r²SCAN with HSE06 band edges run on CuAu-ordered Ga0.5Al0.5As in P-4m2, bismuth atom occupying an aluminum lattice site, alloy with ordered site occupancies (remark: a further charge may be stable) finished: max. stable charge state q = 2 e, lowest stable charge state q = 0.00 e
DD-RSH-CAM run on wurtzite CdS, Ru interstitial (Ruᵢ) (remark: a lower state may be missing; this method missed its lab check) finished: max. stable charge state q = 3 e, lowest stable charge state q = 0.00 e
HSE06 run on Sn substituting for Mo in free-standing monolayer 2H-MoSe₂ finished: upper limit of the stable charge-state range = 1 e, minimum stable defect charge q_min = -2 e
HSE06 run on zinc-blende GaP, Al interstitial (Alᵢ) (remark: a lower state may be missing; a further charge may be stable; this method missed its lab check) finished: max. stable charge state q = 3 e
DD-RSH-CAM run on Al₅Y₃O₁₂ garnet, Ru dopant on an Al site (Ru(Al)), substitutional site 16a, coordination number 6 with O ligands, mean bond length at the site 1.92 Å (remark: the carriers may be the host's own; a charge may not be stable; a further charge may be stable) finished: max. stable charge state q = 3 e
r²SCAN with HSE06 band edges run on monoclinic ZrO₂, Sn dopant on a Zr site (Sn(Zr)) (remark: a further charge may be stable) finished: max. stable charge state q = 0.00 e, lowest stable charge state q = -2 e
DD-RSH-CAM run on B-Ta2O5 in C2/c, Si on Ta's site (remark: this method missed its lab check) finished: max. stable charge state q = 3 e, lowest stable charge state q = -1 e
r²SCAN with HSE06 band edges run on zinc-blende ZnSe in F4̄3m, #216, As dopant on a Se site (As(Se)) (remark: a further charge may be stable; this method missed its lab check) finished: max. stable charge state q = 0.00 e, lowest stable charge state q = -1 e
r²SCAN with HSE06 band edges run on Pb2ZrTiO6 in R3m, interstitial C (remark: a lower state may be missing; a further charge may be stable) finished: max. stable charge state q = 4 e, lowest stable charge state q = -2 e
r²SCAN+rVV10 with HSE06 band edges run on cubic InP in F4̄3m, #216, Si interstitial (Siᵢ) (remark: a lower state may be missing) finished: max. stable charge state q = 2 e
r²SCAN+rVV10 with HSE06 band edges run on ZnTe in F-43m, F on Te's site (remark: this method missed its lab check) finished: max. stable charge state q = 1 e, lowest stable charge state q = -1 e
HSE06 run on sinoite (Si₂ON₂), Y dopant on a Si site (Y(Si)) (remark: not checked against measurements) finished: max. stable charge state q = 3 e, lowest stable charge state q = -1 e
HSE06 run on rhombohedral AlF₃, Co dopant on an Al site (Co(Al)) (remark: a further charge may be stable; this method missed its lab check) finished: max. stable charge state q = 1 e, lowest stable charge state q = -1 e
HSE06 run on 2H-MoS₂ in P6₃/mmc, #194, Ag interstitial (Agᵢ) (remark: a lower state may be missing; this method missed its lab check) finished: max. stable charge state q = 1 e, lowest stable charge state q = 0.00 e
DD-RSH-CAM run on ordered Hf₀.₅Zr₀.₅O₂ in Cmmm, #65, As interstitial (Asᵢ) (remark: a lower state may be missing; this method missed its lab check) finished: max. stable charge state q = 5 e
HSE06 run on Al on W's site in free-standing monolayer 2H-WSe2 finished: upper limit of the stable charge-state range = 0.00 e, minimum stable defect charge q_min = -2 e
HSE06 run on anatase TiO2 in I41/amd, interstitial Cu (remark: a further charge may be stable; a lower state may be missing; this method missed its lab check) finished: max. stable charge state q = 3 e, lowest stable charge state q = 0.00 e
HSE06 run on cubic BAs in F4̄3m, #216, Mg dopant on a B site (Mg(B)) (remark: a further charge may be stable; not checked against measurements) finished: max. stable charge state q = 0.00 e, lowest stable charge state q = -1 e
DD-RSH-CAM run on wurtzite AlN, Ru dopant on an Al site (Ru(Al)) finished: max. stable charge state q = 3 e, lowest stable charge state q = -2 e
HSE06 run on AlSb in F-43m, Fe on Al's site (remark: this method missed its lab check) finished: max. stable charge state q = 0.00 e, lowest stable charge state q = -1 e
HSE06 run on wurtzite GaN in P6₃mc, #186, S dopant on a N site (S(N)) (remark: a further charge may be stable; this method missed its lab check) finished: max. stable charge state q = 1 e, lowest stable charge state q = 0.00 e
DD-RSH-CAM run on cubic Y₂O₃ in Ia3̄, #206, Bi dopant on an Y site (Bi(Y)), substitutional site 8a, coordination number 6 with O ligands, mean bond length at the site 2.28 Å (remark: a further charge may be stable) finished: max. stable charge state q = 2 e, lowest stable charge state q = -2 e
r²SCAN with HSE06 band edges run on B20 RuSi, H interstitial (Hᵢ) (remark: this method missed its lab check) finished: max. stable charge state q = 1 e, lowest stable charge state q = 0.00 e
HSE06 run on Dy₂O₃ in No. 206, tin-for-dysprosium substitution, 8a site, CN = 6 (O), d_avg = 2.28 Å (remark: this method missed its lab check) finished: max. stable charge state q = 1 e, lowest stable charge state q = -1 e
r²SCAN with HSE06 band edges run on 3C-SiC in F-43m, Co on Si's site (remark: this method missed its lab check) finished: max. stable charge state q = 1 e, lowest stable charge state q = -1 e
DD-RSH-CAM run on rhombohedral InSe, Cu interstitial (Cuᵢ) (remark: a lower state may be missing; this method missed its lab check) finished: max. stable charge state q = 1 e, lowest stable charge state q = 0.00 e
r²SCAN with HSE06 band edges run on wurtzite BeO, B interstitial (Bᵢ) (remark: a lower state may be missing; the guest may have taken a host atom's site; a further charge may be stable) finished: max. stable charge state q = 3 e
r²SCAN with HSE06 band edges run on Cu2O in Pn-3m, Mn on Cu's site (remark: a further charge may be stable; this method missed its lab check) finished: max. stable charge state q = 1 e, lowest stable charge state q = 0.00 e
DD-RSH-CAM run on cubic La₂O₃, Bi dopant on a La site (Bi(La)), substitutional site 8a, coordination number 6 with O ligands, mean bond length at the site 2.45 Å finished: max. stable charge state q = 2 e, lowest stable charge state q = -2 e
r²SCAN+rVV10 with HSE06 band edges run on rhombohedral Sb₂Te₃, Cl dopant on a Te site (Cl(Te)), substitutional site 3a, coordination number 6 with Sb ligands, mean bond length at the site 3.17 Å (remark: this method missed its lab check) finished: max. stable charge state q = 1 e, lowest stable charge state q = 0.00 e
DD-RSH-CAM run on β-Si₃N₄, C dopant on a Si site (C(Si)) (remark: a charge may not be stable; the carriers may be the host's own) finished: max. stable charge state q = 2 e
r²SCAN with HSE06 band edges run on zinc-blende BP, Ti dopant on a B site (Ti(B)) (remark: a further charge may be stable; this method missed its lab check) finished: max. stable charge state q = 1 e, lowest stable charge state q = 0.00 e